PBEsol gives Pb2CdSnS4 (R-3m, no. 166) a lowest optical phonon at the zone centre (negative if imaginary) of 41.82 cm⁻¹.

r2SCAN+D3(BJ) gives SbGaSeTe2 (R3m) a lattice constant a of 4.058 Å, a lattice constant c of 29.58 Å, a density of 6.209 g/cm³, a mean distance to the nearest neighbour of 2.835 Å, a shortest distance from Sb to its first shell of neighbours of 2.942 Å and a longest distance from Sb to its first shell of neighbours of 2.971 Å.

WC predicts that BaCrS2 (P4/nmm, no. 129) (ferromagnetic alignment) has a density of states within about 0.4 eV of the Fermi level of 0.216 states/eV per atom, a spin polarisation near the Fermi level of 69.22 % and a largest spin moment on one atom of 3.661 μB.

HSE06+D3(BJ) predicts that C8H12O4 (P-1, no. 2) (pressurized to 8 GPa) has a computed band gap of 4.8 eV.

vdW-DF-cx predicts that Ta2MoWSi2C6 (Cm, no. 8) has a computed band gap of 0.0 eV.

PBEsol gives Mg2AgGaTe3Se (Cm, no. 8) a bulk modulus of 44 GPa.

SevenNet-0 (machine-learned potential) gives BaAuAgGe2 (I-4m2, no. 119) (remark: without LO-TO splitting) a top optical phonon of 154 cm⁻¹.

r²SCAN gives In3Al2P5 (C2/m) (-1.2% biaxial strain in the (001) plane) a lattice constant a of 12.39 Å, a lattice constant b of 3.698 Å, a lattice constant c of 9.338 Å, a density of 4.943 g/cm³, a mean distance to the nearest neighbour of 2.576 Å and a shortest distance from Al to its first shell of neighbours of 2.506 Å.

PET-OMat-S (machine-learned potential) predicts that Co8Al (I4/mmm, no. 139) has a shear modulus (Hill average) of 84.19 GPa, a Young's modulus (Hill average) of 215.8 GPa, an elastic constant C11 of 298.1 GPa, an elastic constant C12 of 70.07 GPa, an elastic constant C13 of 129.3 GPa and an elastic constant C33 of 230.5 GPa.

MACE-MPA-0 (machine-learned potential) gives Ca2TaO4 (I4/mmm, no. 139) an energy of formation of -2.9 eV per atom.

SevenNet-0 (machine-learned potential) predicts that Ru2Pt7 (P-31m, no. 162) has a volume of 15 Å³ per atom.

PBEsol+DMFT gives ZrTaNb (P3m1, no. 156) a computed band gap of 0.0 eV.